Simulation summary

## GaSb (space group F-43m) doped with 2.7×10²⁰ cm⁻³ Sn occupying 1.56% of the Ga sublattice, periodically arranged neutral impurities, cell dimensions from r2SCAN+rVV10 for the undoped crystal, no spin-orbit interaction
TASK on r2SCAN geometries results
remark: the same calculation in HSE06 missed its lab check
calculated energy gap change due to doping, between the band edges of host character: -0.043 eV

## Se-doped 2H-MoS₂ (P63/mmc) with 1% of S sites substituted (3.7×10²⁰ cm⁻³), layered bulk crystal, periodic neutral dopants, pristine r2SCAN+rVV10 cell, no SOC
TASK on r2SCAN+rVV10 geometries results
remark: the same calculation in HSE06 missed its lab check; other states lie between the host-like edges; the band edge that is followed isn't the host's outermost in this method
calculated energy gap change due to doping, between the band edges of host character: -0.004 eV

## InP (space group F-43m) doped with 3.1×10²⁰ cm⁻³ Ca occupying 1.56% of the In sublattice, periodically arranged neutral impurities, cell dimensions from r2SCAN+rVV10 for the undoped crystal, no spin-orbit interaction
DFT-r2SCAN results
remark: the same calculation in HSE06 missed its lab check
calculated energy gap change due to doping, between the band edges of host character: 0.022 eV

## P-4m2 GaAlAs₂ doped with 1.4×10²¹ cm⁻³ Be (12.5% of the Ga sites), neutral dopants arranged periodically in an ordered alloy, fixed undoped r2SCAN cell, without spin-orbit interaction
TASK on r2SCAN geometries results
remark: the same calculation in HSE06 missed its lab check
calculated energy gap change due to doping, between the band edges of host character: 0.073 eV

## α-Ga₂O₃:Hf (R-3c) with 1.56% of Ga replaced by Hf (6.5 × 10^20 cm^-3), without spin-orbit coupling, periodic arrangement of neutral dopant atoms, undoped bulk r2SCAN cell dimensions
LAK on r2SCAN geometries results
remark: the same calculation in HSE06 missed its lab check
calculated energy gap change due to doping, between the band edges of host character: 0.050 eV

## V-doped 2H-MoS₂ (P63/mmc) with 3.12% of Mo sites substituted (5.8×10²⁰ cm⁻³), layered bulk crystal, periodic neutral dopants, pristine r2SCAN+rVV10 cell, no SOC
TASK on r2SCAN+rVV10 geometries results
remark: the same calculation in HSE06 missed its lab check; the band edge that is followed isn't the host's outermost in this method
calculated energy gap change due to doping, between the band edges of host character: -0.049 eV

## MgZnO₂(Pmc21):Al_Mg 6.25%, 1.3×10²¹ cm⁻³, neutral dopants arranged periodically in an ordered alloy, fixed undoped r2SCAN cell, without spin-orbit interaction
TASK on r2SCAN geometries results
remark: the same calculation in HSE06 missed its lab check
calculated energy gap change due to doping, between the band edges of host character: -0.123 eV

## AlN (P63mc) with In on 2.78% of the Al sites (1.3×10²¹ cm⁻³), periodic array of neutral dopants, at the undoped r2SCAN lattice, no spin-orbit coupling
DFT-r2SCAN results
remark: the same calculation in HSE06 missed its lab check
calculated energy gap change due to doping, between the band edges of host character: -0.234 eV

## MgZnO₂(Pmc21):Ta_Mg 6.25%, 1.3×10²¹ cm⁻³, ordered alloy, periodic array of neutral dopants, at the undoped r2SCAN lattice, site symmetry 1, no spin-orbit coupling
LAK on r2SCAN geometries results
remark: the same calculation in HSE06 missed its lab check; another form is close in energy, and other methods may prefer it
calculated energy gap change due to doping, between the band edges of host character: 0.534 eV

## cubic SrTiO₃ (Pm-3m) with Ta/(Ta+Ti) = 12.5% (2.1×10²¹ cm⁻³), without spin-orbit coupling, periodic arrangement of neutral dopant atoms, undoped bulk r2SCAN cell dimensions
HSE06 on r2SCAN geometries results
remark: this method missed its lab check; forms that distort the whole host were lower
calculated energy gap change due to doping, between the band edges of host character: 0.181 eV

## W-doped 2H-MoSe₂ (P63/mmc) with 4.17% of Mo sites substituted (6.7×10²⁰ cm⁻³), layered bulk crystal, periodic neutral dopants, pristine r2SCAN+rVV10 cell, no SOC
HSE06 on r2SCAN+rVV10 geometries results
remark: this method missed its lab check
calculated energy gap change due to doping, between the band edges of host character: 0.004 eV

## cubic SrTiO₃ (Pm-3m) with Ge/(Ge+Ti) = 6.25% (1.0×10²¹ cm⁻³), without spin-orbit coupling, periodic arrangement of neutral dopant atoms, undoped bulk r2SCAN cell dimensions
TASK on r2SCAN geometries results
remark: the same calculation in HSE06 missed its lab check
calculated energy gap change due to doping, between the band edges of host character: 0.021 eV

## V-doped Ge (Fd-3m, 3.12 at.% substitutional V, 1.4×10²¹ cm⁻³), neutral dopants in a periodic supercell, undoped r2SCAN lattice parameters, without SOC, CBM taken at L
HSE06 on r2SCAN geometries results
remark: this method missed its lab check; the band edge that is followed isn't the host's outermost in this method
calculated energy gap change due to doping, between the band edges of host character: 0.292 eV

## MgZnO₂(Pmc21):Al_Zn 6.25%, 1.3×10²¹ cm⁻³, neutral dopants arranged periodically in an ordered alloy, fixed undoped r2SCAN cell, without spin-orbit interaction
TASK on r2SCAN geometries results
remark: the same calculation in HSE06 missed its lab check
calculated energy gap change due to doping, between the band edges of host character: -0.073 eV

## InGaZnO₄ (R3m) with [Ti_In] = 4.9×10²⁰ cm⁻³ (4% of all In sites), crystalline, Ga and Zn in distinct layers, ordered neutral dopants, lattice constants fixed at pristine r2SCAN values, SOC neglected
LAK on r2SCAN geometries results
remark: the same calculation in HSE06 missed its lab check
calculated energy gap change due to doping, between the band edges of host character: 0.013 eV

## monoclinic β-Ga₂O₃ (C2/m) with 8.33% of the Ga atoms replaced by V (3.2×10²¹ cm⁻³), periodically repeated neutral dopants, site with 6 O neighbors, r2SCAN lattice constants of the pristine host, no SOC
TASK on r2SCAN geometries results
remark: not checked against measurements; other states lie between the host-like edges
calculated energy gap change due to doping, between the band edges of host character: 0.261 eV